DFT results

Formula, Symmetry, Method, Formation energy [eV/atom]
LaZn2Al3, C2/m, DFT-r2SCAN, -0.34
Sr₃Ir₂Sn₂, Pbcm, DFT-r2SCAN, -0.61